- monoclinic SnGe2SeTe2 in Cm, no. 8: r²SCAN computed Eg (direct) 0.296 eV
- tetragonal Sc2Pd2Sn (100) in P4/mbm, no. 127, film 15.0 angstroms in thickness: rev-vdW-DF2 density of electronic states g(E) within roughly 0.2 eV on either side of the Fermi level 0.543 states/eV per atom
- rhombohedral Pd3Se8 in R-3, no. 148, Pd-site Cu, 1-in-9 replacement: r2SCAN+rVV10 density of electronic states g(E) within roughly 0.4 eV on either side of the Fermi level 0.539 states/eV per atom
- Ag7Al3 in Pmm2, (110) surface, 9.4 Å film: r²SCAN surface formation energy 0.8 J/m²